Calculated properties

amorphous multicomponent oxide with In, Ga and Zn cations in a mole ratio of 1:1:2, H atom (neighbours Zn at 1.64 Å (which has 3 O), Zn at 1.84 Å (4 O); nearest O at 2.31 and 2.56 Å) at an O vacancy with one H 3.6 Å away (charge 0; as H on metal; the missing O was bonded to 1 In, 1 Ga and 2 Zn; the metals nearest to the vacant site are In at 2.0 Å, In at 2.0 Å, Zn at 2.1 Å, Ga at 2.6 Å and Zn at 3.3 Å) by LAK on r2SCAN geometries (remark: a learned potential made the glass; it may ionize in a larger cell; this form is never the stable one in HSE06) => s-channel spin population in the atom's projector augmented-wave sphere 0.003 electrons
nitrogen on the oxygen site with added hydrogen near the interface of a-HfO$_2$ on a-InGa$_3$Zn$_2$O$_8$, a-InGa$_3$Zn$_2$O$_8$ side of interface 1, d = 2.3 Å by HSE06 (remark: one site in one model; a metastable level; the glass itself may hold the carrier; the passivant doesn't stay bonded at the defect; includes a wider rearrangement of the stack; its depth differs with its charge; this method missed its lab check) => thermodynamic charge-state transition energy (+5/+4) measured from the valence band top of amorphous InGa$_3$Zn$_2$O$_8$ 2.33 eV, thermodynamic charge-state transition energy (+4/+2) measured from the valence band top of amorphous InGa$_3$Zn$_2$O$_8$ 2.12 eV
Au/Pt(111) (single adatom, B step, triangular microfacet) by r2SCAN+rVV10 (remark: this method missed its lab check on metal adatoms; the slab's magnetism may be an artefact) => ΔE$_{ads}$ at the bottom of the step, from the free atom (negative for exothermic adsorption) -3.902 eV
clean α-Al$_2$O$_3$(0001), W atom (in F4W; bonded to 4 F, and to 3 O of the surface) of the adsorbed product of the step WF5* → WF4* + F* (earlier: WF6 dissociates at its bond to F), surface coverage 0.73 nm⁻² by r2SCAN ΔSCF on r2SCAN+rVV10 geometries (remark: not checked against measurements; the product may have lower forms; less sure for a transition metal in a compound) => W 4f7/2 CLS in the initial-state approximation, relative to W bonded to 6 F in an isolated WF$_6$ molecule -1.56 eV
water attack facilitated by H$_3$PO$_4$(aq) on the SiN_x model cluster Si(NH$_2$)F$_2$-N(SiH$_3$)$_2$ with rupture of the Si–N bond, explicit solvation by 3 further H2O, 1 mol dm⁻³ etchant, by an associative mechanism by LC-ωPBE-D3(BJ)/SMD//B3LYP-D4 (remark: this method missed its lab check) => ΔG of TS1 for Si-O bond formation at 25 °C with respect to the separate reactants 32.6 kJ mol⁻¹
N diffusion along the coincidence interface of Cu(111) with N-terminated WC-type TaN(0001), near-coincidence 4:3 cell, rotated through 30°, TaN layer under -0.6% and -0.6% in-plane strain by PBEsol (remark: the same calculation in r2SCAN missed its lab check; an idealized interface) => total activation energy for diffusion along [$\bar{1}$01] 1.10 eV, total activation energy for diffusion along [1$\bar{2}$1] 1.10 eV, activation energy in the easiest direction minus the bulk value 0.02 eV, Q$_{gb}$,min − Q$_{bulk}$ + E$_{seg}$ -0.01 eV
O vacancy near the interface of amorphous SiO$_2$ on monolayer MoS$_2$, z = 3.5 Å into a-SiO$_2$ (z = 0 at interface 2), bonding neighbors: 2 Si by HSE06+D3(BJ) (remark: one site in one model; includes a wider rearrangement of the stack; not converged with the cell's size; this method missed its lab check) => thermodynamic charge transition level ε(+2/0) relative to the valence band maximum of monolayer MoS$_2$ 0.36 eV, trap depth ε(+2/0) below the monolayer MoS$_2$ CBM 1.76 eV, thermodynamic charge-state transition energy (+2/0) measured from the valence band top of amorphous SiO$_2$ 3.12 eV, trap depth below the conduction band of amorphous SiO$_2$, +2/0 transition 4.36 eV
A-type lanthanum sesquioxide, La-site Al paired with a missing O atom, charge -2, spin 1, on the O site with 4 La at a mean 2.39 Å, about C1 symmetry, nucleus: La with 7 O at 2.32 to 2.78 Å, 3.84 Å from the atom with the most spin by PBEsol on HSE06 geometries (remark: the ground state is unsure; probably depends on the cell's size) => spin-up minus spin-down electron count in the atom's Voronoi cell 0.015 electrons
Sn solute at the coincidence interface between Ru(0001) and Ti(0001), area per solute 1.01 nm², surface cell ratio 16:13, relative rotation 13.9°, residual Ti strain 2.2% / 2.2% by PBEsol (remark: not checked against measurements; an idealized interface, with no sites tried inside the Ti) => lowest segregation energy, referenced to a substitutional site in bulk Ru (negative values favour segregation) -0.69 eV
shorted capacitor of polar (Pca21) Hf0.5Zr0.5O2 (001) on Ti-ended TiN(111) and under Mo(110), 8 cation planes thick, ordered alloy, rock-salt TiN and bcc Mo strained to fit the film, abrupt single-domain model, polarization counted from cubic fluorite, polarized toward the top interface by HSE06 band edges on the r2SCAN+rVV10 line-up (remark: this method missed its lab check) => electron barrier Φ$_e$ at the interface with negative bound polarization charge 1.44 eV, n-type Schottky barrier with polarisation pointing towards the interface 2.05 eV, p-type Schottky barrier with polarisation pointing away from the interface 4.33 eV, hole Schottky barrier height with polarization pointing toward the interface 3.73 eV
a-SiOCN (11 at.% H, Si$_{40}$O$_{40}$N$_{18}$C$_{10}$H$_{14}$ supercell), reaction Si-N + CH3OH → Si-OCH3 + H-N of one molecule with one Si-N bond, a single 1.74 Å bond taken as typical, Si under attack has 2 Si–O and 2 Si–N bonds, leaving N bridges 3 Si with angles of 107° and 124° to the attacked bond by r2SCAN on r2SCAN+rVV10 geometries (remark: barely checked against measurements; the glass is a bond-switching model; probably about 0.2 eV too low, to judge by coupled cluster on molecules) => barrier height ΔE‡ relative to the infinitely separated molecule and glass 2.17 eV, activation energy relative to the molecule's lowest-energy state next to the bond 2.58 eV
a-InGaZnO$_4$ obtained at a quenching rate of 3 K ps⁻¹, metal with a share of the trapped electrons at interstitial H (charge -1; with two electrons trapped on metals) by LAK on r2SCAN geometries (remark: such values missed their lab check; a learned potential made the glass; some sites may ionize in a larger cell; most sites include a lasting rearrangement of the glass; most sites are probably less stable than at charge +1) => greatest absolute value of e²qQ/h (C_Q) for ⁷¹Ga among 11 such sites occupied by gallium 29.9 MHz, SD (1σ) of absolute ⁷¹Ga C_Q values (11 Ga sites) 6.5 MHz
interstitial Cl near the interface of amorphous HfO2 on amorphous In3GaZn2O8, 0.3 Å into the amorphous In3GaZn2O8 from interface 2, bonded to 1 O + 1 Zn at charge +1, bonded to 2 Hf + 1 Zn at charge -1 by HSE06 (remark: one site in one model; the defect moves or rebonds away from this site) => net spin magnetic moment in charge state -1 0.00 μ_B, shortest bond distance from the Cl atom, to a neighbouring Hf, charge state -1 2.498 Å, partial charge of the chlorine atom from intrinsic atomic orbitals, charge state -1 -0.27 e
gas-phase ligand exchange TiCpCl3 + Zn(C2H5)2 → Ti(C2H5)CpCl2 + Zn(C2H5)Cl by ωB97M-V on a saddle from the learned potential OrbMol-v2 (remark: not checked against measurements; DFT didn't confirm this saddle) => singlet TS electronic energy with respect to the isolated reactants 25.7 kJ mol⁻¹
amorphous oxide of In and Ga in the atomic ratio 2:1, O atom (neighbours Ga at 1.93 Å (which has 5 O), In at 2.13 Å (5 O), In at 2.14 Å (5 O); 2.8 Å from the defect) at an O vacancy (charge 0; the missing O was bonded to 2 In and 1 Ga; nearest metals Ga at 1.7 Å, In at 1.9 Å, In at 2.4 Å, In at 3.0 Å and Ga at 3.1 Å) by LAK ΔSCF on r2SCAN geometries (remark: not checked against measurements; a learned potential made the glass) => O 1s core-level binding energy shift relative to the O average in the defect-free film -0.27 eV
Cu (copper) in Fm$\bar{3}$m, Co-F complex formed by replacing two Cu atoms with one Co and one F, 108-site cell, d$_{pair}$ = 2.12 Å, site-to-site distance 2.53 Å, 2 host neighbors in common by r2SCAN (remark: this method missed its lab check on indium's pairs in Cu and Ag; a lower filling of the d orbitals may be missing) => pair binding energy (positive when binding is favorable) 0.063 eV